Within RPBE + defect scattering theory, a native Ca interstitial (Ca(i)) in calcium disilicide (CaSi2) [No. 166] (remark: not checked against measurements) is found to have a residual resistivity in the dilute limit (averaged over directions) of 24.2 μΩ cm per at.%.